r²SCAN+rVV10 shifted to the HSE06 gap run on SeF4 in P212121 finished: lowest photon energy with direct absorption coefficient α_dir ≥ 1 μm⁻¹ = 6.43 eV, calculated optical absorption onset relative to E_g = 0.32 eV, lowest photon energy with direct absorption coefficient α_dir ≥ 10 μm⁻¹ = 6.52 eV, coefficient of direct absorption for 589 nm light = 0.00 per μm, ideal PCE at 0.5 μm absorber thickness (direct transitions only) = 0.0 %
r²SCAN+rVV10 shifted to the HSE06 gap run on CdUBr₆ in C2/m, no. 12 finished: lowest photon energy with direct absorption coefficient α_dir ≥ 1 μm⁻¹ = 3.17 eV, calculated optical absorption onset relative to E_g = 0.21 eV, lowest photon energy with direct absorption coefficient α_dir ≥ 10 μm⁻¹ = 4.69 eV, coefficient of direct absorption for 589 nm light = 0.00 per μm, ideal PCE at 0.5 μm absorber thickness (direct transitions only) = 1.3 %
r²SCAN+U shifted to the HSE06 gap run on Rb3Zn2VF9 in P-3m1 finished: lowest photon energy with direct absorption coefficient α_dir ≥ 1 μm⁻¹ = 6.96 eV, calculated optical absorption onset relative to E_g = 3.95 eV, lowest photon energy with direct absorption coefficient α_dir ≥ 10 μm⁻¹ = 8.12 eV, coefficient of direct absorption for 589 nm light = 0.00 per μm, ideal PCE at 0.5 μm absorber thickness (direct transitions only) = 0.0 %
r²SCAN+rVV10 shifted to the HSE06 gap run on Cs2ZnSiS4 in Fddd finished: lowest photon energy with direct absorption coefficient α_dir ≥ 1 μm⁻¹ = 4.83 eV, calculated optical absorption onset relative to E_g = 0.38 eV, lowest photon energy with direct absorption coefficient α_dir ≥ 10 μm⁻¹ = 5.41 eV, coefficient of direct absorption for 589 nm light = 0.00 per μm, ideal PCE at 0.5 μm absorber thickness (direct transitions only) = 0.0 %
r²SCAN+U+rVV10 shifted to the HSE06 gap run on C12H24Cl2N4NiO18Sr2 in P-1 finished: lowest photon energy with direct absorption coefficient α_dir ≥ 1 μm⁻¹ = 4.29 eV, calculated optical absorption onset relative to E_g = 0.45 eV, lowest photon energy with direct absorption coefficient α_dir ≥ 10 μm⁻¹ = 4.60 eV, coefficient of direct absorption for 589 nm light = 0.00 per μm, ideal PCE at 0.5 μm absorber thickness (direct transitions only) = 0.0 %
r²SCAN shifted to the HSE06 gap run on SrCuBe₂F₈ in C2/m, no. 12 finished: lowest photon energy with direct absorption coefficient α_dir ≥ 1 μm⁻¹ = 7.58 eV, calculated optical absorption onset relative to E_g = 2.78 eV, lowest photon energy with direct absorption coefficient α_dir ≥ 10 μm⁻¹ = 7.80 eV, coefficient of direct absorption for 589 nm light = 0.00 per μm, ideal PCE at 0.5 μm absorber thickness (direct transitions only) = 0.0 %
r²SCAN+rVV10 shifted to the HSE06 gap run on Na3Tl3CaCl8 in R-3m finished: lowest photon energy with direct absorption coefficient α_dir ≥ 1 μm⁻¹ = 4.69 eV, calculated optical absorption onset relative to E_g = 0.86 eV, lowest photon energy with direct absorption coefficient α_dir ≥ 10 μm⁻¹ = 4.84 eV, coefficient of direct absorption for 589 nm light = 0.00 per μm, ideal PCE at 0.5 μm absorber thickness (direct transitions only) = 0.0 %
r²SCAN shifted to the HSE06 gap run on Ag3Mg2P5O16 in P2/c finished: lowest photon energy with direct absorption coefficient α_dir ≥ 1 μm⁻¹ = 5.51 eV, calculated optical absorption onset relative to E_g = 1.06 eV, lowest photon energy with direct absorption coefficient α_dir ≥ 10 μm⁻¹ = 7.51 eV, coefficient of direct absorption for 589 nm light = 0.00 per μm, ideal PCE at 0.5 μm absorber thickness (direct transitions only) = 0.0 %
r²SCAN shifted to the HSE06 gap run on ErWO₄Br in P-1, no. 2 (remark: 4f levels left out) finished: lowest photon energy with direct absorption coefficient α_dir ≥ 1 μm⁻¹ = 4.59 eV, calculated optical absorption onset relative to E_g = 0.89 eV, lowest photon energy with direct absorption coefficient α_dir ≥ 10 μm⁻¹ = 5.14 eV, coefficient of direct absorption for 589 nm light = 0.00 per μm, ideal PCE at 0.5 μm absorber thickness (direct transitions only) = 0.0 %
r²SCAN+U shifted to the HSE06 gap run on FeSeO4 in Pmn21 finished: lowest photon energy with direct absorption coefficient α_dir ≥ 1 μm⁻¹ = 3.68 eV, calculated optical absorption onset relative to E_g = 0.91 eV, lowest photon energy with direct absorption coefficient α_dir ≥ 10 μm⁻¹ = 5.40 eV, coefficient of direct absorption for 589 nm light = 0.00 per μm, ideal PCE at 0.5 μm absorber thickness (direct transitions only) = 2.1 %
r²SCAN shifted to the HSE06 gap run on Pr2Ti3O8Cl2 in Pbcn (remark: 4f levels left out) finished: lowest photon energy with direct absorption coefficient α_dir ≥ 1 μm⁻¹ = 4.73 eV, calculated optical absorption onset relative to E_g = 0.02 eV, lowest photon energy with direct absorption coefficient α_dir ≥ 10 μm⁻¹ = 5.30 eV, coefficient of direct absorption for 589 nm light = 0.00 per μm, ideal PCE at 0.5 μm absorber thickness (direct transitions only) = 0.0 %
r²SCAN shifted to the HSE06 gap run on NdPmAl2O6 in Imm2 (remark: 4f levels left out) finished: lowest photon energy with direct absorption coefficient α_dir ≥ 1 μm⁻¹ = 5.94 eV, calculated optical absorption onset relative to E_g = 0.65 eV, lowest photon energy with direct absorption coefficient α_dir ≥ 10 μm⁻¹ = 6.82 eV, coefficient of direct absorption for 589 nm light = 0.00 per μm, ideal PCE at 0.5 μm absorber thickness (direct transitions only) = 0.0 %
r²SCAN+rVV10 shifted to the HSE06 gap run on Rb2BeTe2 in Ibam finished: lowest photon energy with direct absorption coefficient α_dir ≥ 1 μm⁻¹ = 3.52 eV, calculated optical absorption onset relative to E_g = 0.25 eV, lowest photon energy with direct absorption coefficient α_dir ≥ 10 μm⁻¹ = 3.85 eV, coefficient of direct absorption for 589 nm light = 0.00 per μm, ideal PCE at 0.5 μm absorber thickness (direct transitions only) = 1.2 %
r²SCAN shifted to the HSE06 gap run on KCa₂(HPO₄)(H₂PO₄)₃·2H₂O in P1, no. 1 finished: lowest photon energy with direct absorption coefficient α_dir ≥ 1 μm⁻¹ = 8.18 eV, calculated optical absorption onset relative to E_g = 0.96 eV, lowest photon energy with direct absorption coefficient α_dir ≥ 10 μm⁻¹ = 9.01 eV, coefficient of direct absorption for 589 nm light = 0.00 per μm, ideal PCE at 0.5 μm absorber thickness (direct transitions only) = 0.0 %
r²SCAN+rVV10 shifted to the HSE06 gap run on MgMn₂O₈ in P-3m1, no. 164 finished: lowest photon energy with direct absorption coefficient α_dir ≥ 1 μm⁻¹ = 2.86 eV, calculated optical absorption onset relative to E_g = 0.12 eV, lowest photon energy with direct absorption coefficient α_dir ≥ 10 μm⁻¹ = 2.90 eV, coefficient of direct absorption for 589 nm light = 0.00 per μm, ideal PCE at 0.5 μm absorber thickness (direct transitions only) = 6.1 %
r²SCAN shifted to the HSE06 gap run on RbSb(CO₃)₂ in C2/c, no. 15 finished: lowest photon energy with direct absorption coefficient α_dir ≥ 1 μm⁻¹ = 5.98 eV, calculated optical absorption onset relative to E_g = 0.20 eV, lowest photon energy with direct absorption coefficient α_dir ≥ 10 μm⁻¹ = 6.05 eV, coefficient of direct absorption for 589 nm light = 0.00 per μm, ideal PCE at 0.5 μm absorber thickness (direct transitions only) = 0.0 %
r²SCAN shifted to the HSE06 gap run on AgHf₂(PO₄)₃ in R-3c, no. 167 finished: lowest photon energy with direct absorption coefficient α_dir ≥ 1 μm⁻¹ = 6.68 eV, calculated optical absorption onset relative to E_g = 0.92 eV, lowest photon energy with direct absorption coefficient α_dir ≥ 10 μm⁻¹ = 7.14 eV, coefficient of direct absorption for 589 nm light = 0.00 per μm, ideal PCE at 0.5 μm absorber thickness (direct transitions only) = 0.0 %
r²SCAN+rVV10 shifted to the HSE06 gap run on Cs₂RbH₃ in I4/mmm, no. 139 finished: lowest photon energy with direct absorption coefficient α_dir ≥ 1 μm⁻¹ = 3.36 eV, calculated optical absorption onset relative to E_g = 0.00 eV, lowest photon energy with direct absorption coefficient α_dir ≥ 10 μm⁻¹ = 3.91 eV, coefficient of direct absorption for 589 nm light = 0.00 per μm, ideal PCE at 0.5 μm absorber thickness (direct transitions only) = 1.9 %
r²SCAN+rVV10 shifted to the HSE06 gap run on Ra₂TeSe in R-3m, no. 166 finished: lowest photon energy with direct absorption coefficient α_dir ≥ 1 μm⁻¹ = 2.87 eV, calculated optical absorption onset relative to E_g = 0.23 eV, lowest photon energy with direct absorption coefficient α_dir ≥ 10 μm⁻¹ = 3.19 eV, coefficient of direct absorption for 589 nm light = 0.00 per μm, ideal PCE at 0.5 μm absorber thickness (direct transitions only) = 5.6 %
r²SCAN shifted to the HSE06 gap run on Li₅AgS₃ in C2/c, no. 15 finished: lowest photon energy with direct absorption coefficient α_dir ≥ 1 μm⁻¹ = 3.46 eV, calculated optical absorption onset relative to E_g = 0.08 eV, lowest photon energy with direct absorption coefficient α_dir ≥ 10 μm⁻¹ = 4.03 eV, coefficient of direct absorption for 589 nm light = 0.00 per μm, ideal PCE at 0.5 μm absorber thickness (direct transitions only) = 1.5 %
r²SCAN shifted to the HSE06 gap+SOC run on LiTlHPO₃ in C2, no. 5 finished: lowest photon energy with direct absorption coefficient α_dir ≥ 1 μm⁻¹ = 4.88 eV, calculated optical absorption onset relative to E_g = 0.14 eV, lowest photon energy with direct absorption coefficient α_dir ≥ 10 μm⁻¹ = 4.92 eV, coefficient of direct absorption for 589 nm light = 0.00 per μm, ideal PCE at 0.5 μm absorber thickness (direct transitions only) = 0.0 %
r²SCAN+rVV10 shifted to the HSE06 gap run on K₆IBr₅ in C2/m, no. 12 finished: lowest photon energy with direct absorption coefficient α_dir ≥ 1 μm⁻¹ = 5.38 eV, calculated optical absorption onset relative to E_g = 0.04 eV, lowest photon energy with direct absorption coefficient α_dir ≥ 10 μm⁻¹ = 6.32 eV, coefficient of direct absorption for 589 nm light = 0.00 per μm, ideal PCE at 0.5 μm absorber thickness (direct transitions only) = 0.0 %
r²SCAN+rVV10 shifted to the HSE06 gap run on Na₂ICl in R-3m, no. 166 finished: lowest photon energy with direct absorption coefficient α_dir ≥ 1 μm⁻¹ = 4.56 eV, calculated optical absorption onset relative to E_g = 0.30 eV, lowest photon energy with direct absorption coefficient α_dir ≥ 10 μm⁻¹ = 6.43 eV, coefficient of direct absorption for 589 nm light = 0.00 per μm, ideal PCE at 0.5 μm absorber thickness (direct transitions only) = 0.0 %
r²SCAN+rVV10 shifted to the HSE06 gap run on C₈H₇CoN₃OS₂ in P-1, no. 2 finished: lowest photon energy with direct absorption coefficient α_dir ≥ 1 μm⁻¹ = 3.51 eV, calculated optical absorption onset relative to E_g = 0.01 eV, lowest photon energy with direct absorption coefficient α_dir ≥ 10 μm⁻¹ = 3.80 eV, coefficient of direct absorption for 589 nm light = 0.00 per μm, ideal PCE at 0.5 μm absorber thickness (direct transitions only) = 1.0 %
r²SCAN shifted to the HSE06 gap+SOC run on barium uranate (BaUO₄) in Pbcm, no. 57 finished: lowest photon energy with direct absorption coefficient α_dir ≥ 1 μm⁻¹ = 3.79 eV, calculated optical absorption onset relative to E_g = 0.25 eV, lowest photon energy with direct absorption coefficient α_dir ≥ 10 μm⁻¹ = 4.64 eV, coefficient of direct absorption for 589 nm light = 0.00 per μm, ideal PCE at 0.5 μm absorber thickness (direct transitions only) = 0.4 %
r²SCAN+rVV10 shifted to the HSE06 gap run on Rb4As2S5 in Cm finished: lowest photon energy with direct absorption coefficient α_dir ≥ 1 μm⁻¹ = 3.14 eV, calculated optical absorption onset relative to E_g = 0.13 eV, lowest photon energy with direct absorption coefficient α_dir ≥ 10 μm⁻¹ = 3.50 eV, coefficient of direct absorption for 589 nm light = 0.00 per μm, ideal PCE at 0.5 μm absorber thickness (direct transitions only) = 2.9 %
r²SCAN shifted to the HSE06 gap run on AgSb(SO₄)₂ in R-3, no. 148 finished: lowest photon energy with direct absorption coefficient α_dir ≥ 1 μm⁻¹ = 4.91 eV, calculated optical absorption onset relative to E_g = 0.16 eV, lowest photon energy with direct absorption coefficient α_dir ≥ 10 μm⁻¹ = 5.12 eV, coefficient of direct absorption for 589 nm light = 0.00 per μm, ideal PCE at 0.5 μm absorber thickness (direct transitions only) = 0.0 %
r²SCAN shifted to the HSE06 gap run on potassium yttrium pyrophosphate (KYP₂O₇) in Cmcm, no. 63 finished: lowest photon energy with direct absorption coefficient α_dir ≥ 1 μm⁻¹ = 8.10 eV, calculated optical absorption onset relative to E_g = 0.99 eV, lowest photon energy with direct absorption coefficient α_dir ≥ 10 μm⁻¹ = 8.31 eV, coefficient of direct absorption for 589 nm light = 0.00 per μm, ideal PCE at 0.5 μm absorber thickness (direct transitions only) = 0.0 %
r²SCAN shifted to the HSE06 gap run on RbLuBeS₃ in Cmcm, no. 63 finished: lowest photon energy with direct absorption coefficient α_dir ≥ 1 μm⁻¹ = 3.73 eV, calculated optical absorption onset relative to E_g = 0.12 eV, lowest photon energy with direct absorption coefficient α_dir ≥ 10 μm⁻¹ = 4.44 eV, coefficient of direct absorption for 589 nm light = 0.00 per μm, ideal PCE at 0.5 μm absorber thickness (direct transitions only) = 0.4 %
r²SCAN+U shifted to the HSE06 gap run on barium cobalt orthosilicate (BaCoSiO₄) in P6₃, no. 173 finished: lowest photon energy with direct absorption coefficient α_dir ≥ 1 μm⁻¹ = 4.69 eV, calculated optical absorption onset relative to E_g = 0.23 eV, lowest photon energy with direct absorption coefficient α_dir ≥ 10 μm⁻¹ = 6.21 eV, coefficient of direct absorption for 589 nm light = 0.00 per μm, ideal PCE at 0.5 μm absorber thickness (direct transitions only) = 0.0 %
r²SCAN+rVV10 shifted to the HSE06 gap run on FrFeS₂ in C2/c, no. 15 finished: lowest photon energy with direct absorption coefficient α_dir ≥ 1 μm⁻¹ = 2.83 eV, calculated optical absorption onset relative to E_g = 0.25 eV, lowest photon energy with direct absorption coefficient α_dir ≥ 10 μm⁻¹ = 3.08 eV, coefficient of direct absorption for 589 nm light = 0.00 per μm, ideal PCE at 0.5 μm absorber thickness (direct transitions only) = 5.8 %
r²SCAN+rVV10 shifted to the HSE06 gap run on C₄H₄N₈ in P2₁/c, no. 14 finished: lowest photon energy with direct absorption coefficient α_dir ≥ 1 μm⁻¹ = 4.15 eV, calculated optical absorption onset relative to E_g = 0.19 eV, lowest photon energy with direct absorption coefficient α_dir ≥ 10 μm⁻¹ = 4.46 eV, coefficient of direct absorption for 589 nm light = 0.00 per μm, ideal PCE at 0.5 μm absorber thickness (direct transitions only) = 0.0 %